First-principles data

When a free-standing (001) film of 6 cation layers cut from tetragonal (P42/nmc) HfO2 (indexed on a 3.6 × 3.6 × 5.2 Å cell, with 2 HF taken up on each face per 25 Å² cell) is calculated with r2SCAN+rVV10 (remark: not checked against measurements; the bare film is only metastable; it may have no barrier to the lower form; only metastable), the total-energy change on adsorption per HF added to the pristine slab (negative if stabilizing) is -1.842 eV. We ran r2SCAN on r2SCAN+rVV10 geometries on a free-standing (011) slab of polar orthorhombic (Pca21) ZrO$_2$ with 8 cation layers (polar axis c, 1×2 cell, with 3 × (F⁻ added on the positive face and O replaced by F on the negative face) per 76 Å² cell) (remark: not checked against measurements; includes the effect of the field from its faces' net charge; the bare film is only metastable; it may have no barrier to the lower form; only metastable) and found that its reaction energy per pair of surface charges added to the bare film, consuming HF and releasing H$_2$O (negative = favorable) is -3.274 eV.